formula & space group & case & functional & remark & result \\
\hline
MnRu2As & Fm-3m & - & TM & - & density of states within about 0.4 eV of the Fermi level 0.549 states/eV per atom; spin polarisation near the Fermi level 87.98 %; largest spin moment on one atom 3.342 μB \\
HgMg2Se3 & Cc & - & DFT (r2SCAN) & - & electron effective mass 0.18 m_e \\
B2 RuAl & Pm-3m & Pt substituting for Al, 1 in 16 & PET-OMat-S (machine-learned potential) & - & substitution energy 1.46 eV \\
Ga2Pd3Mn & P4/mmm & - & PET-OMat-S (machine-learned potential) & - & formation energy -0.47 eV/atom \\
Sn2ZnBeAs4 & I-42m & neutral Zn vacancy (VZn), cell size N_atoms = 32 & DFT (r2SCAN) & - & mean outward shift of the defect site's first shell of neighbours -0.073 Å; largest shift of a host atom 0.094 Å \\
ordered Hf0.8Zr0.2Se2 & C2/m & 2D form, layer count 1 & DFT (LDA) & - & ionization potential 5.70 eV \\
MoRe3O12 & Pmmm & vanadium-for-Re substitution (site 1 of 2), on 1 of 6 sublattice sites & PET-MAD-S 1.6 (machine-learned potential) & - & substitution energy -1.64 eV \\
Pt8Y3Ca & P3m1 & neutral Y vacancy (VY) (next to 12 Pt and 4 Y), cell size N_atoms = 36 & MS-B86bl & - & density of states within about 0.4 eV of the Fermi level 0.629 states/eV per atom \\
Mn2GeI6 & P-31m & 2D form, 2 layers thick & HSEsol & not the ground state & calculated band gap 3.36 eV \\
ZrPtGa & P-62c & Hf substituting for Zr, 1 in 12 & SG4 & - & density of states within about 0.4 eV of the Fermi level 0.401 states/eV per atom \\
Ag4Zr4Si3Ge5 & I4mm & - & DFT-PBEsol & - & volume 17.2 Å³/atom \\
(1 0 0) ZnHgSeTe surface & Pmn2_1 & 8.5-Å-thick slab & DFT (LDA) & - & electron affinity 4.11 eV \\
Al2Sc6N & Fm-3m & Pb-for-Al substitution (PbAl), on 1 of 8 sublattice sites & PET-OMAD-S (machine-learned potential) & - & substitution energy -0.34 eV \\
Ga3PAs2 & C2 & - & DFT (r2SCAN) & - & formation energy -0.47 eV/atom \\
HfPd2Au6 & C2/m & (100) surface, 11.7 Å film & hybrid DFT (HSE06) & doubtful: it includes the strain energy of another functional's geometry & surface energy 1.01 J/m2 \\
Cu3O2F2 & P21/c & (010) surface, 6.0 Å film & DFT-PBEsol & doubtful: two programs disagree under PBEsol & magnetic moment 0.15 μB/atom \\
GaCo6Sc8Ge & I4/mmm & - & DFT (r2SCAN) & - & density of states within about 0.4 eV of the Fermi level 0.354 states/eV per atom; spin polarisation near the Fermi level 21.40 %; largest spin moment on one atom 1.194 μB \\
Cu2Co & I4/mmm & Fe-for-Cu substitution (FeCu), 25% Fe-doped & DFT-PBEsol & - & lattice constant a 2.518 Å; lattice constant c 10.44 Å; mean distance from the doped site to its 12 nearest neighbours 2.495 Å; change in volume per atom -0.087 % \\
In3P2As & C2 & - & PET-OMAD-S (machine-learned potential) & without LO-TO splitting & highest zone-center phonon 328 cm-1 \\
AlFe3 & P4/mmm & Mo-for-Fe substitution (MoFe) (next to 4 Al and 10 Fe), on 1 of 24 sublattice sites & rMS-RPBEl & - & density of states within about 0.4 eV of the Fermi level 0.972 states/eV per atom; spin polarisation near the Fermi level -23.70 %; net spin moment of the cell 45.73 μB; largest spin moment on one atom 2.317 μB \\
(0 0 1) PbSeO4 surface & P2_1/c & 3.5-Å-thick slab & DFT (r2SCAN) & - & surface energy 0.30 J/m2 \\
(1 1 0) AuNb surface & P4/mmm & 6.0-Å-thick slab & DFT-PBEsol & - & density of states within about 0.2 eV of the Fermi level 0.955 states/eV per atom \\
ZrHfAs2S2 & Imm2 & - & DFT (r2SCAN) & - & density of states within about 0.2 eV of the Fermi level 0.172 states/eV per atom \\
6H-perovskite Ru2Ba3NaO9 & - & Mn-for-Ru substitution (MnRu), on 1 of 4 sublattice sites & DFT (r2SCAN) & not the ground state & substitution energy -1.68 eV \\